First-principles data

## clean (110) facet of GaAs, etch step *Ga + *AsH2 + HF(g) → *Ga-F + AsH3(g) (HF turning AsH2 into AsH3; once the site has reacted with 2 HF), 1.35 nm² cell
r2SCAN+rVV10 results
remark: not checked against measurements; a better way to the gas may need less
overall reaction barrier, taken as the greatest climb from any state to a later one on the energy profile including desorption: 1.11 eV

## (0001) surface of α-Al2O3, hydroxylated with 15.3 bridging OH per nm², reaction OH* + N2H4 → NHNH2* + H2O (surface group's replacement), 1.37 nm² cell
rev-vdW-DF2//r2SCAN+rVV10 results
remark: not checked against measurements; a higher saddle may lie on the way; the path ends above the lowest product, and the step's own rise may be far lower; the product isn't quite the equation's
overall barrier for reaction and desorption, taken as the largest uphill energy difference from any earlier to any later state: 3.34 eV

## LiF(100), ligand transfer F* + ZrCl4 → Cl* + ZrFCl3, which hands Cl to a top Li atom (originally bonded to 5 F), 1.18 nm² cell
RPBE//r2SCAN+rVV10 results
remark: r2SCAN+rVV10 missed its lab check on barriers; a more strongly bound state lies off this path; no saddle was found
effective barrier including desorption, defined as the largest rise from any state to a later state: 0.21 eV

## clean ZrN(100) slab, etch step *Zr + *NH2 + HCl(g) → *Zr-Cl + NH3(g) (HCl turning NH2 into NH3; once the site has reacted with 2 HCl), 1.36 nm² cell
RPBE//r2SCAN+rVV10 results
remark: not checked against measurements; a barrierless path may exist; a better way to the gas may need less; a higher saddle may lie on the way; the saddle covers only a later part of the step
effective barrier including desorption, defined as the largest rise from any state to a later state: 0.96 eV

## H-passivated InN(000-1), except at the reaction site, reaction C2H5* + H* → C2H6(g) (recombinative desorption) at two neighbouring top atoms (N-C2H5 and N-H), H on three top atoms in four, 1.30 nm² cell
rev-vdW-DF2//r2SCAN+rVV10 results
remark: r2SCAN+rVV10 missed its lab check on barriers; a spin crossing wasn't calculated
energetic span of the reaction path, desorption included (largest rise from any state to a later one): 3.85 eV

## Cl diffusion into the Si-terminated PtSi(011) surface, axes b < a < c, 1.3 Cl atoms/nm², from its most stable site on the surface to that 2.37 to 4.73 Å deep
rev-vdW-DF2 results
remark: not checked against measurements; the saddle leads to a state with a displaced host atom
Ea (overall, without ZPE): 6.79 eV

## near-surface O out-diffusion in Ru(10-10), the most weakly bound atom of an adsorbed layer of 4.3 O atoms/nm² (3 per cell), with the others left on the surface, from its most stable site up to 2.15 Å deep to that on the surface
r2SCAN+rVV10 on rescaled rev-vdW-DF2 geometries results
remark: not checked against measurements; the saddle leads to a state with another adatom moved
Ea (overall, without ZPE): 0.03 eV

## inward diffusion of S at the ferromagnetic Ni(100) surface, 1.8 S atoms/nm², from its most stable site on the surface to that 2.15 to 4.3 Å deep
BEEF-vdW on rescaled rev-vdW-DF2 geometries results
remark: not checked against measurements; the saddle leads to a state with a displaced host atom
Ea (overall, without ZPE): 3.98 eV

## P diffusion into the Si-terminated TaSi2(10-12) surface, 1.0 P atoms/nm², from its most stable site on the surface to that up to 2.15 Å deep
rev-vdW-DF2 results
remark: not checked against measurements
Ea (overall, without ZPE): 4.28 eV

## OH-terminated β-Ga2O3(010) with 5.8 terminal OH/nm² plus 5.8 bridging OH/nm², reaction O-H* + Ta(NMe2)5 → O-Ta(NMe2)4* + HNMe2 (first ligand exchange), 1.37 nm² cell
RPBE//r2SCAN+rVV10 results
remark: r2SCAN+rVV10 missed its lab check on barriers; other bonds change too; the path ends above the lowest product, and the step's own rise may be far lower
energetic span of the reaction path, desorption included (largest rise from any state to a later one): 1.86 eV

## inward diffusion of Cl at the Rh(110) surface, 1.6 Cl atoms/nm², from its most stable site on the surface to that 2.15 to 4.3 Å deep
rev-vdW-DF2 results
remark: not checked against measurements; a lower route may have been missed
Ea (overall, without ZPE): 7.88 eV
zero-point energy correction to the barrier: 0.02 eV
kinetic prefactor (300 °C): 6.6e+11 s⁻¹

## α-cristobalite SiO2(101) slab with 4.9 single Si–OH groups per square nanometer of surface, reaction Si-O-H* + LaCp3 → Si-O-La(C5H5)2* + CpH (next cycle's ligand exchange; following O-H* + SiCl4 → O-SiCl3* + HCl and then O-SiCl3* + H2O → O-SiCl2(OH)* + HCl and then O-SiCl2(OH)* + H2O → O-SiCl(OH)2* + HCl and then O-SiCl(OH)2* + H2O → O-Si(OH)3* + HCl; the grafted Si is bonded to one O of the surface), 1.63 nm² cell
r2SCAN+rVV10 results
remark: this method missed its lab check on barriers; the path ends above the lowest product, and the step's own rise may be far lower
overall barrier for reaction and desorption, taken as the largest uphill energy difference from any earlier to any later state: 1.09 eV